Simulation summary

bare (0001) β-Si3N4, N atom (bonded to 2 C and Si) of intact adsorbed SiH3(NiPr2), coverage = 0.67/nm2 / r²SCAN ΔSCF on r²SCAN+rVV10 geometries (remark: its lab check passed, but had no case like this; the surface is metastable, as it has a lower form; at best metastable, as a reacted form is lower) / BE(N 1s) relative to E_vac of the surface prior to adsorption (single-line experimental calibration): 404.84 eV / N 1s binding energy shift relative to the substrate peak: 2.21 eV / initial-state N 1s chemical shift referenced to the substrate signal: 1.85 eV / final-state contribution to the N 1s core-level shift relative to the substrate peak: 0.36 eV